Simulation summary

Calculations on the dissociation of MoO2Br2 into MoO2Br and Br in the gas phase with CCSD(T)//ωB97X-D3(BJ) (remark: not checked against measurements; some of this molecule's thresholds have a large triples correction) yield a BDE at 0 K of 3.57 eV. Calculations on the metal atom (of those within 4 Å) whose 1s level changes most at interstitial H (charge +1) in low-density a-InGaZnO4 (ρ = 4.75 g/cm³) with LAK on r²SCAN geometries (remark: such values missed their lab check; a learned potential made the glass; some sites include a lasting rearrangement of the glass) yield an absolute ⁷¹Ga C_Q (mean of 10 sites where that metal is Ga) of 20.4 MHz, a lowest absolute value of e²qQ/h (C_Q) for ⁷¹Ga among 10 such sites occupied by gallium of 13.2 MHz, an absolute ⁷¹Ga C_Q (highest of 10 sites where that metal is Ga) of 27.4 MHz and a SD (1σ) of absolute ⁷¹Ga C_Q values (10 Ga sites) of 4.5 MHz. Calculations on an O atom (bonded to 2 In and 2 Zn at 2.07 to 2.19 Å) in amorphous InGaZnO_x (In/Ga/Zn molar ratio 5/1/6) (quenched structure 2, no defects) with HSE06 on r²SCAN geometries (remark: such values missed their lab check; a learned potential made the glass) yield a ¹⁷O quadrupolar coupling constant C_Q of -3.79 MHz. With scalar-relativistic LDA, we obtain for the isolated neutral He–Rh diatomic system (most stable electronic state found, E = 0 for the dissociated atoms) (remark: not checked against measurements) an E_int at R = 0.07 Å of 10563.3 eV, an E_int at R = 0.1 Å of 6142.1 eV, an E_int at R = 0.125 Å of 4237.6 eV, an E_int at R = 0.15 Å of 3068.8 eV, an E_int at R = 0.2 Å of 1798.0 eV and an E_int at R = 0.25 Å of 1167.1 eV. Calculations on thiophene adsorbed on amorphous Si3N4 with 4.3 NH2 and 4.3 NH per nm² (associative (non-dissociative) adsorption at 0.86 nm⁻²) with r²SCAN+rVV10 (remark: one small patch, and a learned potential made the glass; the surface is metastable, as it has a lower form) yield a shortest nonbonded S···H distance between adsorbate S and surface H of 2.83 Å. Calculations on [CrF5(H2O)]²⁻(aq) (geometry: octahedral, multiplicity: 4) with B3LYP-D4/C-PCM with no outer waters yield a minimum chromium-to-fluorine bond distance of 1.896 Å, a longest Cr–F bond distance of 1.926 Å and a distance between chromium and the coordinated water oxygen of 2.136 Å. With transition-state theory on r²SCAN+rVV10, we obtain for the reaction [C4H9S]* + Ru(tmm)(CO)3 → [C4H9S]Ru(tmm)(CO)2* + CO (Ru(tmm)(CO)3 = tricarbonyl(trimethylenemethane)ruthenium) at a full inhibitor layer of diethyl sulfide (bound by Et2S → C4H9S* + ½ H2; 2.7 per nm²) on Cu(111) (clean surface) (1.48 nm² supercell, gas pressure 10 Pa) (remark: not checked against measurements; an unconfirmed saddle; with estimated vibrations) an Arrhenius activation energy for reaction from the adsorbed state (250 °C) of 1.52 eV, a log10 of the attempt frequency for reaction from the adsorbed state in s⁻¹ at 250 °C of 13.0, a log10 of the surface reaction rate constant relative to the adsorbed state, k in s⁻¹, T = 250 °C of -1.6, a lg(k_rev/s⁻¹), T = 250 °C of 7.9 and a log10 of the reaction probability per surface collision at 250 °C of -16.4. Calculations on loss of O⁺ from gas-phase SeO(OH)⁺ leaving neutral Se(OH) with ωB97M-V//ωB97X-D3(BJ) (remark: not checked against measurements) yield a 0 K dissociation energy of 8.78 eV. With PBEsol on r²SCAN geometries, we obtain for Ag diffusion via vacancies in intermetallic NiAl (space group #221) (Ni sublattice, paired with V_Ni, rich limits at the elemental references or the onset of spontaneous vacancy formation, other compounds not considered) (remark: the same calculation in r2SCAN missed its lab check; an upper bound; diffusion in real samples may be far faster) a Q with thermal equilibrium vacancies (Ni-rich limit) of 3.68 eV and a Q with thermal equilibrium vacancies (Al-rich limit) of 2.57 eV. With r2SCAN meta-GGA, we obtain for HfO2 (polar orthorhombic Pca2₁) doped with Co on 6.25% of the cation sublattice and charge-balanced by vacancies on 3.12% of O sites (at zero stress, one Hf30Co2O62 SQS realization, spatially uniform switching, roles of polar and spacer layers exchanged) (remark: the same calculation in r2SCAN+rVV10 missed its lab check; real films switch at far lower fields) an intrinsic E_c from the steepest slope of the path (forward) of 13.6 MV/cm and an intrinsic switching field from the maximum slope of the energy path, backward of 9.2 MV/cm. Calculations on the gas-phase reaction AsH2(tBu) + NH3 → AsH2(NH2) + isobutane with r²SCAN-D4//PBE0-D3(BJ) (remark: not checked against measurements) yield a reaction enthalpy ΔH_r at T = 298 K of 14.7 kJ mol⁻¹. With transition-state theory with Eckart tunneling on ωB97M-V//ωB97X-D3(BJ), we obtain for the gas-phase reaction HfI4 + Si(OH)2(OSiH3)2 → Hf(OSi(OH)(OSiH3)2)I3 + HI (second reactant: a molecular model of a geminal silanol; surface modeled: silica) (remark: not checked against measurements; another of the model's groups binds in the highest saddle, which may lie too low; overstated, as the saddle lies below the reactants) a log10 of the reaction efficiency k/k_coll at 100 °C in the high-pressure limit of -4.7, a log10 of the reaction efficiency k/k_coll at 200 °C in the high-pressure limit of -5.4, a log10 of the reaction efficiency k/k_coll at 300 °C in the high-pressure limit of -5.7 and a log10 of the reaction efficiency k/k_coll at 400 °C in the high-pressure limit of -6.0. Calculations on a Zn atom (bonded to 4 O; 2.39 Å from the defect) at interstitial H (charge +1; as a hydroxyl; nearest metals Zn at 2.3 Å, Zn at 2.4 Å, Zn at 2.4 Å, Zn at 2.5 Å and Zn at 2.9 Å) in a-In-Zn-O (cation ratio In:Zn = 1:5) with r2SCAN meta-GGA (remark: not checked against measurements; a learned potential made the glass; includes a lasting rearrangement of the glass; without the cell's charged background, about 0.2 eV higher per unit of positive charge; with the core hole its sign may differ) yield an initial-state ΔBE(Zn 1s) vs. the Zn mean in the defect-free film of -0.04 eV and a Zn 1s binding energy shift without final-state effects, relative to the same atom in the absence of the defect of -0.04 eV. With r²SCAN+rVV10, we obtain for Ba-substituted perovskite SrTiO3 (3 Ba on Sr sites per 4 formula units) (lowest arrangement found, (110) film at -2% biaxial strain, space group Pmm2) (remark: not checked against measurements; for one orientation of the dopants) a computed energy band gap of 2.4 eV. Calculations on an unsupported 6-cation-layer (100) slab cleaved from ferroelectric o-HfO2 (Pca21) (polarization along c, HF adsorbed on both sides, 1 per side per 25 Å² surface cell) with one-shot HSE06 on r²SCAN+rVV10 orbitals and geometries (remark: this method missed its lab check; sensitive to the arrangement of H; the k-mesh can miss a band edge) yield a bulk-referenced ionization potential (average of the two surfaces) of 8.83 eV. Calculations on monoclinic (P21/c) Hf0.5Zr0.5O2 with Ba on 3.12% of the cation sites and compensating vacancies on 1.56% of the O sites (stress-free, one quasi-random Zr16Hf15BaO63 cell) with r2SCAN meta-GGA (remark: not checked against measurements) yield a min(a_pc, b_pc, c_pc) of 5.135 Å, an intermediate pseudocubic lattice parameter of 5.233 Å and a max(a_pc, b_pc, c_pc) of 5.317 Å. With B2GP-PLYP-D3(BJ)//ωB97X-D3(BJ), we obtain for dissociative electron capture by gaseous InHF to give InF + H⁻ (remark: not checked against measurements) a thermodynamic energy threshold E_thr at 0 K of 0.05 eV. With GGA-PBEsol, we obtain for polar orthorhombic (Pca21) ZrO2 with Ce on 6.25% of the cation sites ((001) film at -3% biaxial strain, one quasi-random Zr30Ce2O64 cell) (remark: not checked against measurements) an a of 5.115 Å, a cell parameter b of 4.925 Å and a c of 5.211 Å. Calculations on oxygen vacancy in amorphous indium–gallium oxide (In:Ga atomic ratio 3:1) (structure 4, 180 atoms per cell) with HISS + transition-state theory with r²SCAN prefactors (remark: a learned potential made the glass; not checked against measurements; the highest saddle's energy is only estimated; corrected for the glass's own relaxation; a lower path may be missing) yield an activation energy of diffusion for the defect in the +2 charge state, 100–400 °C of 1.32 eV and a log10 of the diffusion pre-exponential factor D_0 in cm²/s, charge state +2, 100 to 400 °C of -1.3. With r2SCAN meta-GGA, we obtain for P at the Rh(111)/α-Al2O3(0001) coincidence interface with Al-terminated α-Al2O3 (one impurity atom per 0.75 nm², near-coincidence match of 3:1 surface cells, in-plane rotation 30°, misfit accommodated by straining Al2O3 -2.2% and -2.2%) (remark: not checked against measurements; an idealized interface, with no sites tried inside the Al2O3; the cell's two interfaces act on each other across the thin layer; the host has moments that may be an artifact) an impurity segregation energy from substitutional solution in bulk rhodium, energetically most favourable site (negative if bound) of -0.85 eV. With r2SCAN meta-GGA, we obtain for an O atom (bonded to 1 In, 1 Ga and 2 Zn at 1.84 to 2.64 Å) in amorphous InGaZnO_x (In/Ga/Zn molar ratio 2/1/1) (quenched structure 4, no defects) (remark: such values missed their lab check; a learned potential made the glass) a ¹⁷O quadrupolar coupling constant C_Q of -4.23 MHz and an electric-field-gradient (EFG) asymmetry η of 0.28. With harmonic transition-state theory on rev-vdW-DF2, we obtain for the reaction of adsorbed MoH with adsorbed H to give adsorbed Mo and adsorbed H2 on the (111) surface of molybdenum (remark: this method missed its lab check on barriers; a lower minimum lies just before the saddle; only an estimate, as no saddle converged) a log10 of the site-normalized forward rate constant in s⁻¹ at unit coverages, 200 °C of 2.9, a log10 of the site-normalized forward rate constant in s⁻¹ at unit coverages, 300 °C of 4.9 and a log10 of the site-normalized forward rate constant in s⁻¹ at unit coverages, 400 °C of 6.3. Calculations on silver interstitial in amorphous SiO2 (charge q = +1, average of all cells) with r²SCAN+rVV10 on r²SCAN geometries (remark: the same calculation in r2SCAN missed its lab check; a learned potential made the glass) yield an effective migration barrier over 10 Å, measured from the lowest site of 0.58 eV. With r2SCAN meta-GGA, we obtain for the lithium niobium oxide LiNbO3 (space group #161) (LiNbO3-type, uniaxial strain perpendicular to (0001), lateral lattice parameters fixed) (remark: past the first instability in r2SCAN) a volumetric strain at a tensile strain of 12% of 12.0 %, a volumetric strain at a tensile strain of 15% of 15.0 %, a volumetric strain at a tensile strain of 16.5% of 16.5 %, a volumetric strain at a tensile strain of 18% of 18.0 % and a volumetric strain at a tensile strain of 21% of 21.0 %.